Computed values

According to HSE06, La2SrIn in P4/mmm has an average volume per atom of 37.1 Å^3/atom.

According to LAK, InTi5 in P-6m2 (at 10 GPa) has a DOS within ~0.2 eV of EF of 0.773 states/eV per atom.

According to r2SCANh, SrAuAs in P63/mmc has a calculated lowest direct band-gap energy E_dir of 0.213 eV.

At the r²SCAN level, LaZn3Si in I4mm shows a DOS within ~0.2 eV of EF of 0.258 states/eV per atom, a Drude plasma energy ħω_p averaged over directions of 3.906 eV, an unscreened plasma energy in the basal plane of 4.340 eV, a c-axis Drude plasma frequency of 2.844 eV, a bulk resistivity × MFP, directional mean of 21.84 10⁻¹⁶ Ω m² and a (ρλ)_ab of 18.83 10⁻¹⁶ Ω m².

At the r²SCAN level, ordered PdIn0.5Ga0.5 in P4/mmm shows an average volume per atom of 16.0 Å^3/atom.

According to HSE06, Cs2Li4BrCl5 in I-42m has a calculated band gap of 6.63 eV.

At the r²SCAN level, Fe2Pd4CuPt in Cmmm (at 8 GPa) shows an average volume per atom of 13.5 Å^3/atom.

At the HSE06 level, AgCdAlS3 in Cm shows a lowest zone-center optical phonon frequency (negative if imaginary) of 42.55 cm⁻¹.

At the HSE06 level, CuPt-ordered Ga2PAs in R3m (-0.5% biaxial strain in the (0001) plane) shows a calculated lowest direct band-gap energy E_dir of 1.948 eV. In the lab, GaP0.5As0.5 (alloy, F-43m) shows a smallest direct gap of 2.04 eV (polycrystal, 1e+17 carriers per cm³, 300 K, electroreflectance).

According to N12, AuAgCl6 in R-3 (-1.5% biaxial strain in the (0001) plane, other dimensions held) has a lowest zone-center optical phonon frequency (negative if imaginary) of 71.48 cm⁻¹.

According to r2SCAN+D3(BJ), CdI2-type tin diselenide (+2% uniaxial strain along [0001]) has a lattice parameter a of 3.820 Å, a density ρ of 5.728 g cm⁻³, an avg. NN distance rNN of 2.712 Å, a d_min(Sn–first shell) of 2.712 Å, a maximum first-shell bond length around tin of 2.712 Å and a mean transverse strain ε_trans of -0.149 %. Experimentally, unstrained SnSe2 (P-3m1) has a = 3.81, c = 6.14 Å (single crystal). Experimentally, unstrained SnSe2 (trigonal, P-3m1) has a density of 6.01 g/cm³.

At the HSE06 level, MoNi in Pmma (on the lattice of MoIr) (remark: without LO-TO splitting) shows a highest-frequency Γ mode without LO–TO splitting of 178 cm⁻¹.

At the HSE06 level, AlLa2 in P4/mmm shows a formation energy of -0.27 eV/atom.

According to HSE06, BaAu2GaGe in I-4m2 (-2.25% biaxial strain in the (110) plane, other dimensions held) (remark: without LO-TO splitting) has a highest-frequency Γ mode without LO–TO splitting of 183 cm⁻¹.

At the r²SCAN level, LaAgPt2Al2 in Cccm shows an average volume per atom of 18.8 Å^3/atom.

According to r2SCAN+D3(BJ)-ATM, Rb2AgRhH6 in P-3m1 (-1.5% biaxial strain in the (0001) plane) has a lowest zone-center optical phonon frequency (negative if imaginary) of 20.23 cm⁻¹, a relative permittivity εr (electronic contribution, averaged over directions) of 3.525, a directionally averaged long-wavelength refractive index of 1.878 and a refractive index difference ne − no of 0.392.

According to PBEsol, Hf3W2 in R-3m has a DOS within ~0.2 eV of EF of 0.884 states/eV per atom, a shear modulus (VRH average) of 75.57 GPa, an E_VRH of 195.8 GPa, a C11 of 278.3 GPa, a C12 of 129.9 GPa and a C13 of 85.71 GPa.

According to BEEF-vdW, ordered Sr0.5Ba0.5CuAs in P-3m1 has a formation energy of -0.81 eV/atom.

At the PBEsol level, Ga2AlP3 in I-4m2 (+0.75% biaxial strain in the (001) plane) shows an E(ε) − E(0) of 0.879 meV/atom and a half-trace of the in-plane stress tensor (compression negative) of 0.997 GPa.

According to r²SCAN, MgZnSe2 in P-4m2 has an average volume per atom of 24.4 Å^3/atom.

At the HSE06 level, ordered ZnS0.75Se0.25 in I4/mmm (remark: doubtful) shows a calculated band gap of 0.36 eV.

According to HSE06, CaAl3 in Fm-3m (remark: doubtful: it includes the strain energy of another functional's geometry) has a formation energy of 0.04 eV/atom.

According to SOGGA, AuAg2 in C2/m has a DOS within ~0.4 eV of EF of 0.246 states/eV per atom.

At the LDA level, barium aluminum tantalate in Fm-3m shows an average volume per atom of 12.3 Å^3/atom.

According to r²SCAN, PtNi2Si4 in R-3m (at 9 GPa) (remark: without LO-TO splitting) has a highest-frequency Γ mode without LO–TO splitting of 418 cm⁻¹.

According to HSE06, Mg2LiInSe4 in Cm has a calculated lowest direct band-gap energy E_dir of 2.272 eV.

According to LDA, Ru2GeAl in P4/mmm has a formation energy of -0.46 eV/atom.

According to rev-vdW-DF2, arsenic triselenide in P-3m1 (+2.4% biaxial strain in the (0001) plane) has an E(ε) − E(0) of 9.414 meV/atom and a half-trace of the in-plane stress tensor (compression negative) of 2.513 GPa.

According to HSE06, ordered InAl0.5Ga0.5NSb in Pm has a calculated band gap of 0.00 eV.

According to HISS, ordered Ge0.1Sn0.9 in R3m (+1.5% biaxial strain in the (0001) plane) has a calculated band gap of 0.00 eV.

According to PBEsol, Mn3AgAs in P-4m2 has a DOS within ~0.4 eV of EF of 0.842 states/eV per atom, a maximum zone-centre phonon frequency ω_max of the modelled cell of 304.5 cm⁻¹ and a maximum local spin moment of 3.461 μB.

At the MACE-MPA-0 (machine-learned potential) level, La2YO3 in C2/m shows an average volume per atom of 15.9 Å^3/atom.